1. Ti2CuN (space group Cmcm, orthorhombic): r²SCAN Ti 3d projected DOS at the Fermi level (states/eV per Ti atom) 0.69, Cu 3d projected DOS at the Fermi level (states/eV per Cu atom) 0.091, N 2p projected DOS at the Fermi level (states/eV per N atom) 0.051
2. TaCoNi2 (space group Pmmn, orthorhombic): r²SCAN Ta 5d projected DOS at the Fermi level (states/eV per Ta atom) 0.28, Co 3d projected DOS at the Fermi level (states/eV per Co atom) 0.50, Ni 3d projected DOS at the Fermi level (states/eV per Ni atom) 0.28
3. Zr6P5 (space group C2/m, monoclinic): r²SCAN Zr 4d projected DOS at the Fermi level (states/eV per Zr atom) 0.77, P 3p projected DOS at the Fermi level (states/eV per P atom) 0.073
4. La2NiPdSb2 (space group P-6m2, hexagonal): r²SCAN La 5d projected DOS at the Fermi level (states/eV per La atom) 0.49, La 4f projected DOS at the Fermi level (states/eV per La atom) 0.032, Ni 3d projected DOS at the Fermi level (states/eV per Ni atom) 0.079, Pd 4d projected DOS at the Fermi level (states/eV per Pd atom) 0.063, Sb 5s projected DOS at the Fermi level (states/eV per Sb atom) 0.001, Sb 5p projected DOS at the Fermi level (states/eV per Sb atom) 0.080
5. CaLa5In6 (space group Cmmm, orthorhombic): r²SCAN Ca 3d projected DOS at the Fermi level (states/eV per Ca atom) 0.26, La 5d projected DOS at the Fermi level (states/eV per La atom) 0.68, La 4f projected DOS at the Fermi level (states/eV per La atom) 0.078, In 5s projected DOS at the Fermi level (states/eV per In atom) 0.038, In 5p projected DOS at the Fermi level (states/eV per In atom) 0.28
6. VRu2Ir (space group P1, triclinic): r²SCAN V 3d projected DOS at the Fermi level (states/eV per V atom) 0.84, Ru 4d projected DOS at the Fermi level (states/eV per Ru atom) 0.67, Ir 5d projected DOS at the Fermi level (states/eV per Ir atom) 0.43
7. WRh2Pd4 (space group C2/m, monoclinic): r²SCAN W 5d projected DOS at the Fermi level (states/eV per W atom) 0.74, Rh 4d projected DOS at the Fermi level (states/eV per Rh atom) 0.81, Pd 4d projected DOS at the Fermi level (states/eV per Pd atom) 0.46
8. BaSrSn4 (space group F-43m, cubic): r²SCAN Ba 5d projected DOS at the Fermi level (states/eV per Ba atom) 0.056, Sr 4d projected DOS at the Fermi level (states/eV per Sr atom) 0.025, Sn 5s projected DOS at the Fermi level (states/eV per Sn atom) 0.023, Sn 5p projected DOS at the Fermi level (states/eV per Sn atom) 0.073
9. CaPt3B (space group P-6m2, hexagonal): r²SCAN Ca 3d projected DOS at the Fermi level (states/eV per Ca atom) 0.10, Pt 5d projected DOS at the Fermi level (states/eV per Pt atom) 0.078, B 2p projected DOS at the Fermi level (states/eV per B atom) 0.078
10. Pd2Pt5In (space group Pbam, orthorhombic): r²SCAN Pd 4d projected DOS at the Fermi level (states/eV per Pd atom) 1.24, Pt 5d projected DOS at the Fermi level (states/eV per Pt atom) 1.21, In 5s projected DOS at the Fermi level (states/eV per In atom) 0.062, In 5p projected DOS at the Fermi level (states/eV per In atom) 0.12
11. La4Ru2Zn3 (space group C2/m, monoclinic): r²SCAN La 5d projected DOS at the Fermi level (states/eV per La atom) 0.85, La 4f projected DOS at the Fermi level (states/eV per La atom) 0.092, Ru 4d projected DOS at the Fermi level (states/eV per Ru atom) 0.56, Zn 3d projected DOS at the Fermi level (states/eV per Zn atom) 0.015
12. Cs2AcU3O12 (space group R-3m, rhombohedral): r²SCAN Ac 6d projected DOS at the Fermi level (states/eV per Ac atom) 0.13, Ac 5f projected DOS at the Fermi level (states/eV per Ac atom) 0.070, U 6d projected DOS at the Fermi level (states/eV per U atom) 0.013, U 5f projected DOS at the Fermi level (states/eV per U atom) 0.42, O 2p projected DOS at the Fermi level (states/eV per O atom) 0.58